{"compound": "Ni2In3", "space_group": "P-3m1", "method": "RPBE", "remark": "not checked against measurements", "λ": 0.181, "transport electron-phonon coupling constant λtr along a": 0.197, "transport electron-phonon coupling constant λtr along c": 0.182, "logarithmic average phonon frequency ω_log [meV]": 12.7}
{"compound": "Li2AuGa", "space_group": "F-43m", "method": "r2SCAN", "remark": "not checked against measurements", "λ": 0.473, "transport electron-phonon coupling constant λtr": 0.472, "logarithmic average phonon frequency ω_log [meV]": 12.7}
{"compound": "ordered Mg0.5Zn0.5Ag", "space_group": "Fm-3m", "method": "PBEsol", "remark": "not checked against measurements", "λ": 0.309, "transport electron-phonon coupling constant λtr": 0.321, "logarithmic average phonon frequency ω_log [meV]": 10.3}
{"compound": "L12 ZrRh3", "space_group": "Pm-3m", "method": "PBEsol", "remark": "not checked against measurements", "λ": 0.390, "transport electron-phonon coupling constant λtr": 0.393, "logarithmic average phonon frequency ω_log [meV]": 19.1}
{"compound": "LuRu", "space_group": "Pm-3m", "method": "RPBE", "remark": "not checked against measurements", "λ": 0.412, "transport electron-phonon coupling constant λtr": 0.408, "logarithmic average phonon frequency ω_log [meV]": 12.4}
{"compound": "bcc Ta", "method": "PBEsol", "remark": "not checked against measurements", "λ": 0.938, "transport electron-phonon coupling constant λtr": 0.892, "logarithmic average phonon frequency ω_log [meV]": 12.6, "experiment": "electron–phonon coupling constant 0.69 (empirical, from tunnelling, Tc and specific heat)"}
{"compound": "NiAs-type IrSn", "space_group": "P6_3/mmc", "method": "PBEsol", "remark": "not checked against measurements", "λ": 0.337, "transport electron-phonon coupling constant λtr along a": 0.323, "transport electron-phonon coupling constant λtr along c": 0.399, "logarithmic average phonon frequency ω_log [meV]": 9.38}
{"compound": "AlB2", "space_group": "P6/mmm", "method": "r2SCAN", "remark": "not checked against measurements", "λ": 0.476, "transport electron-phonon coupling constant λtr along a": 0.416, "transport electron-phonon coupling constant λtr along c": 0.535, "logarithmic average phonon frequency ω_log [meV]": 47.2}
{"compound": "Al5Mo", "space_group": "R-3c", "method": "RPBE", "remark": "not checked against measurements", "λ": 0.314, "transport electron-phonon coupling constant λtr along a": 0.312, "transport electron-phonon coupling constant λtr along c": 0.352, "logarithmic average phonon frequency ω_log [meV]": 25.7}
{"compound": "CaCu5", "space_group": "P6/mmm", "method": "r2SCAN", "remark": "not checked against measurements", "λ": 0.216, "transport electron-phonon coupling constant λtr along a": 0.201, "transport electron-phonon coupling constant λtr along c": 0.228, "logarithmic average phonon frequency ω_log [meV]": 15.2}
{"compound": "CsCl-type ScRu", "method": "r²SCAN+SOC", "remark": "not checked against measurements", "λ": 0.385, "transport electron-phonon coupling constant λtr": 0.354, "logarithmic average phonon frequency ω_log [meV]": 18.0}
{"compound": "Rh", "method": "PBEsol", "remark": "not checked against measurements", "λ": 0.374, "transport electron-phonon coupling constant λtr": 0.397, "logarithmic average phonon frequency ω_log [meV]": 22.2, "experiment": "electron–phonon coupling constant 0.27 (empirical, from tunnelling, Tc and specific heat)"}
{"compound": "TiB", "space_group": "Pnma", "method": "RPBE", "remark": "not checked against measurements", "λ": 0.277, "transport electron-phonon coupling constant λtr along a": 0.287, "transport electron-phonon coupling constant λtr along b": 0.345, "transport electron-phonon coupling constant λtr along c": 0.297, "logarithmic average phonon frequency ω_log [meV]": 37.2}
{"compound": "V2B3", "space_group": "Cmcm", "method": "r2SCAN", "remark": "not checked against measurements", "λ": 0.320, "transport electron-phonon coupling constant λtr along a": 0.327, "transport electron-phonon coupling constant λtr along b": 0.329, "transport electron-phonon coupling constant λtr along c": 0.336, "logarithmic average phonon frequency ω_log [meV]": 42.1}
{"compound": "ScGe", "space_group": "Cmcm", "method": "PBEsol", "remark": "not checked against measurements", "λ": 0.244, "transport electron-phonon coupling constant λtr along a": 0.260, "transport electron-phonon coupling constant λtr along b": 0.247, "transport electron-phonon coupling constant λtr along c": 0.285, "logarithmic average phonon frequency ω_log [meV]": 20.1}
{"compound": "L12 HfIr3", "method": "RPBE", "remark": "not checked against measurements", "λ": 0.414, "transport electron-phonon coupling constant λtr": 0.436, "logarithmic average phonon frequency ω_log [meV]": 14.1}
{"compound": "CsCl-type IrAl", "method": "RPBE", "remark": "not checked against measurements", "λ": 0.104, "transport electron-phonon coupling constant λtr": 0.0714, "logarithmic average phonon frequency ω_log [meV]": 14.7}
{"compound": "LaCu2", "space_group": "P6/mmm", "method": "PBEsol", "remark": "not checked against measurements", "λ": 0.415, "transport electron-phonon coupling constant λtr along a": 0.406, "transport electron-phonon coupling constant λtr along c": 0.420, "logarithmic average phonon frequency ω_log [meV]": 9.47}
{"compound": "Li2PdAl", "space_group": "F-43m", "method": "r2SCAN", "remark": "not checked against measurements", "λ": 0.384, "transport electron-phonon coupling constant λtr": 0.404, "logarithmic average phonon frequency ω_log [meV]": 18.1}
{"compound": "half-Heusler MgNiSb", "method": "r2SCAN", "remark": "not checked against measurements", "λ": 0.278, "transport electron-phonon coupling constant λtr": 0.266, "logarithmic average phonon frequency ω_log [meV]": 17.4}
{"compound": "W", "method": "r2SCAN", "remark": "not checked against measurements", "λ": 0.254, "transport electron-phonon coupling constant λtr": 0.257, "logarithmic average phonon frequency ω_log [meV]": 19.4, "experiment": "electron–phonon coupling constant 0.26 (femtosecond pump-probe reflectivity)"}
{"compound": "YNi4Si", "space_group": "Cmmm", "system": "cell chosen so that a < b", "method": "PBEsol", "remark": "not checked against measurements", "λ": 0.268, "transport electron-phonon coupling constant λtr along a": 0.264, "transport electron-phonon coupling constant λtr along b": 0.276, "transport electron-phonon coupling constant λtr along c": 0.257, "logarithmic average phonon frequency ω_log [meV]": 20.7}
{"compound": "L10 PtZn", "method": "RPBE", "remark": "not checked against measurements", "λ": 0.162, "transport electron-phonon coupling constant λtr along a": 0.157, "transport electron-phonon coupling constant λtr along c": 0.174, "logarithmic average phonon frequency ω_log [meV]": 11.2}
{"compound": "Au3Cd", "space_group": "Pm-3m", "method": "RPBE", "remark": "not checked against measurements", "λ": 0.396, "transport electron-phonon coupling constant λtr": 0.432, "logarithmic average phonon frequency ω_log [meV]": 6.50}
{"compound": "Re2C", "space_group": "P6_3/mmc", "method": "PBEsol", "remark": "not checked against measurements", "λ": 0.241, "transport electron-phonon coupling constant λtr along a": 0.272, "transport electron-phonon coupling constant λtr along c": 0.268, "logarithmic average phonon frequency ω_log [meV]": 31.0}
{"compound": "4H hexagonal Ag", "method": "PBEsol", "remark": "not checked against measurements", "λ": 0.131, "transport electron-phonon coupling constant λtr along a": 0.127, "transport electron-phonon coupling constant λtr along c": 0.123, "logarithmic average phonon frequency ω_log [meV]": 12.4, "experiment": "Ag (Fm-3m): electron–phonon coupling constant 0.13 (recommended thermodynamic lambda)"}
{"compound": "CaCu5-type YCu5", "space_group": "P6/mmm", "method": "PBEsol", "remark": "not checked against measurements", "λ": 0.242, "transport electron-phonon coupling constant λtr along a": 0.244, "transport electron-phonon coupling constant λtr along c": 0.297, "logarithmic average phonon frequency ω_log [meV]": 14.1}
{"compound": "SrNi3Ge2", "space_group": "P6_3/mmc", "method": "r2SCAN", "remark": "not checked against measurements", "λ": 0.252, "transport electron-phonon coupling constant λtr along a": 0.266, "transport electron-phonon coupling constant λtr along c": 0.267, "logarithmic average phonon frequency ω_log [meV]": 13.2}
{"compound": "CaCu5-type SrCu5", "space_group": "P6/mmm", "method": "PBEsol", "remark": "not checked against measurements", "λ": 0.306, "transport electron-phonon coupling constant λtr along a": 0.280, "transport electron-phonon coupling constant λtr along c": 0.346, "logarithmic average phonon frequency ω_log [meV]": 13.9}
{"compound": "WC-type TaN", "method": "r²SCAN+SOC", "remark": "not checked against measurements", "λ": 0.0513, "transport electron-phonon coupling constant λtr along a": 0.0569, "transport electron-phonon coupling constant λtr along c": 0.0651, "logarithmic average phonon frequency ω_log [meV]": 22.7}
{"compound": "C40 VSi2", "method": "r2SCAN", "remark": "not checked against measurements", "λ": 0.415, "transport electron-phonon coupling constant λtr along a": 0.417, "transport electron-phonon coupling constant λtr along c": 0.430, "logarithmic average phonon frequency ω_log [meV]": 33.3}
{"compound": "YRh2Si2", "space_group": "I4/mmm", "method": "r2SCAN", "remark": "not checked against measurements", "λ": 0.335, "transport electron-phonon coupling constant λtr along a": 0.348, "transport electron-phonon coupling constant λtr along c": 0.331, "logarithmic average phonon frequency ω_log [meV]": 23.9}